DFT results

Hf3Pt2NiAl3 (P-62m) by HSE06 hybrid DFT (remark: doubtful: it includes the strain energy of another functional's geometry) → formation enthalpy -1.02 eV per atom
YLuAu6 (Pmm2) by WC → formation enthalpy -0.75 eV per atom
Zr4CuAu3AlGa3 (R3m) by r2SCAN+SOC → formation enthalpy -0.63 eV per atom
Mo2VReTe8 (Pmm2) by r2SCAN meta-GGA (remark: doubtful: it includes the strain energy of another functional's geometry) → formation enthalpy -0.20 eV per atom
TiCu3Ni2 (R3m) by DFT (PBEsol) → formation enthalpy -0.10 eV per atom
RbPtO6I (P312) by vdW-DF2 (remark: doubtful: it includes the strain energy of another functional's geometry) → formation enthalpy -0.50 eV per atom
CuAg3Cd2Si2S4Te4 (C2) by PET-OMAD-S+D3(BJ) (machine-learned potential) → formation enthalpy -0.24 eV per atom
Sn4Hg2Se3Te3 (Pm) by HSE06 hybrid DFT → formation enthalpy -0.30 eV per atom
Cu2GeS2Se (Imm2) by HSE06 hybrid DFT (remark: doubtful: it includes the strain energy of another functional's geometry) → formation enthalpy -0.42 eV per atom
Sc4IrNi2 (R-3m) by SevenNet-l3i5 (machine-learned potential) → formation enthalpy -0.61 eV per atom
FrNaH2 (P4/nmm) by PET-MAD-S 1.6 (machine-learned potential) → formation enthalpy -0.16 eV per atom
Mo3Rh (Pm-3n) by PET-OMat-S (machine-learned potential) → formation enthalpy -0.02 eV per atom
IrPd3As8 (R-3) by PET-MAD-S 1.6 (machine-learned potential) → formation enthalpy -0.39 eV per atom
CuNb2Se6 (C2/m) by vdW-DF-cx (remark: doubtful: it includes the strain energy of another functional's geometry) → formation enthalpy -0.59 eV per atom
Rh4Al (I4/m) by vdW-DF-cx (remark: doubtful: it includes the strain energy of another functional's geometry) → formation enthalpy -0.37 eV per atom
RhPt2Sn4 (R-3m) by PET-OMAD-S (machine-learned potential) → formation enthalpy -0.50 eV per atom